Task: estimate the r2SCAN on HSE06 geometries result for F on O's site next to Ti on Mg's site in MgO [Fm-3m] (charge 0, spin 3/2, about Cs symmetry, nucleus: Ti with 5 O at 2.22 to 2.23 Å and 1 F at 2.28 Å, part of the defect and with the most spin) (remark: transition-metal guests' couplings missed their lab check; much of the isotropic part may be the PAW potential's error; the orbital term is left out, and may be large; in a test radical the isotropic part was over 25% off the all-electron value).
Answer: ⁴⁷Ti isotropic hyperfine coupling constant -1.36 MHz

Task: estimate the hybrid DFT (HSE06) result for a substitutional titanium impurity at the hafnium site next to a substitutional barium impurity at the hafnium site in m-hafnium(IV) oxide (charge -1, spin 1/2, about C1 symmetry, nucleus: Ti with 6 O at 1.85 to 2.18 Å, part of the defect, 2.97 Å from the atom with the most spin) (remark: transition-metal guests' couplings missed their lab check; this charge is never the stable one).
Answer: ⁴⁷Ti isotropic hyperfine coupling constant 2.53 MHz and ⁴⁷Ti anisotropic hyperfine coupling b (A∥ = a + 2b) 0.26 MHz

Q: What does r2SCAN on HSE06 geometries give for a substitutional titanium impurity at the hafnium site next to a substitutional phosphorus impurity at the silicon site in hafnon (hafnium(IV) silicate) (charge -3, spin 1, about C1 symmetry, nucleus: Ti with 7 O at 2.10 to 2.44 Å, part of the defect and with the most spin) (remark: transition-metal guests' couplings missed their lab check; much of the isotropic part may be the PAW potential's error; the orbital term is left out, and may be large; in a test radical the isotropic part was over 25% off the all-electron value)?
A: The ⁴⁷Ti isotropic hyperfine coupling constant is 20.4 MHz.

Q: What does PBEsol on HSE06 geometries give for a substitutional technetium impurity at the titanium site in rutile titanium(IV) oxide (charge 0, spin 3/2, about D2h symmetry, nucleus: Ti with 6 O at 1.93 to 2.00 Å, 3.57 Å from the atom with the most spin, mean of 4 alike) (remark: hardly checked against measurements for such a metal)?
A: The ⁴⁷Ti isotropic hyperfine coupling constant is -0.12 MHz and the ⁴⁷Ti anisotropic hyperfine coupling b (A∥ = a + 2b) is -0.21 MHz.

Q: What does r2SCAN on HSE06 geometries give for Al on Si's site next to Ti on Si's site in beta-Si3N4 [P63/m] (charge 0, spin 1/2, about C1 symmetry, nucleus: Ti with 4 N at 1.83 to 1.89 Å, part of the defect, 4.48 Å from the atom with the most spin) (remark: transition-metal guests' couplings missed their lab check; in a test radical the isotropic part was over 25% off the all-electron value)?
A: The ⁴⁷Ti isotropic hyperfine coupling constant is 0.18 MHz and the ⁴⁷Ti anisotropic hyperfine coupling b (A∥ = a + 2b) is -0.03 MHz.

Task: estimate the DD-PBE0 on HSE06 geometries result for a substitutional titanium impurity at the gallium site in beta-gallium sesquioxide [C2/m] (charge 0, spin 1/2, on the Ga site with 6 O at a mean 2.00 Å, about Cs symmetry, nucleus: Ti with 6 O at 1.96 to 2.14 Å, part of the defect and with the most spin) (remark: transition-metal guests' couplings missed their lab check; much of the isotropic part may be the PAW potential's error; the orbital term is left out, and may be large).
Answer: ⁴⁷Ti isotropic hyperfine coupling constant 40.3 MHz